formula  space group  theory  P_s [μC cm⁻²]
orthorhombic CdP₂ (cadmium diphosphide)  No. 33  r2SCAN, at 0 K, by one route  28.6
wurtzite LiBr  P63mc  r2SCAN+rVV10, at 0 K, by one route  26.3